Calculations on the (100) surface of Mo-Ni compound MoNi$_{5}$ (space group Cmmm, #65) (film thickness 7.1 Å) with DFT-HSE06 (remark: doubtful: it includes the strain energy of another functional's geometry) yield a surface energy of 2.5 J/m².
With HSE06+D3, we obtain for an ultrathin sheet of lanthanum thallium iodide LaTlI (space group P-3m1, #164) (2L) a cleavage energy of 0.1 J/m².
Calculations on the V$_\text{Cl}^{0}$ defect in a sheet of cobalt chloride CoCl$_{3}$ (32-atom supercell) with N12-SX (remark: doubtful: the run may have ended in a false, metastable or unconverged electronic or spin state) yield an electron affinity of 4.7 eV.
Calculations on the Mg-Sn-In compound Mg$_{19}$Sn$_{2}$In$_{3}$ (space group P1, #1) (large pair separation) with DFT-r2SCAN yield a shortest distance between the two Sn atoms of 5.212 Å.
Calculations on the (11-20) surface of CaZn (space group R-3m) (6.5 Å film) with DFT-r2SCAN yield a mean distance to the nearest neighbour of 2.794 Å, a distance between the film's outermost nuclei of 4.390 Å and a shortest distance between two atoms of 2.510 Å.
With r2SCAN+SOC, we obtain for the Ag$_\text{Cu}$ defect in Pt-Cu-Al compound Pt$_{3}$CuAl$_{2}$ (space group P4/mmm, #123) (site fraction 1/4) a density of states within about 0.4 eV of the Fermi level of 0.294 states/eV per atom.
Calculations on the tantalum niobium vanadium nitride Ta$_{2}$Nb$_{3}$V$_{2}$N$_{7}$ (space group P3m1, #156) with TM yield a calculated gap between filled and empty levels of 0.000 eV.
Calculations on the (110) surface of Pt-Pd compound Pt$_{2}$Pd (space group I4/mmm, #139) (film thickness 9.8 Å) with DFT-PBEsol yield a surface energy of 2.1 J/m².
Calculations on Cd substituting for Ti in L12 TiPt3 (space group Pm-3m) (1 in 8) with DFT (LDA) (remark: doubtful: it includes the strain energy of another functional's geometry) yield a substitution energy of 1.6 eV.
With SG4, we obtain for the (110) surface of Y-Au-Al compound YAu$_{8}$Al$_{2}$ (space group C2/m, #12) (film thickness 4.0 Å) (remark: doubtful: it includes the strain energy of another functional's geometry) a surface energy of 1.2 J/m².
With r2SCAN+D3(BJ), we obtain for Sn substituting for P in BaSiP2O8 (space group C2/m) (1 in 8) a calculated widest gap near the Fermi level of 4.166 eV and a calculated gap between filled and empty levels of 0.333 eV.
Calculations on the (0001) surface of Sc4Ir3 (space group R-3m) (14.6 Å film) with mBEEF yield a work function of 2.9 eV.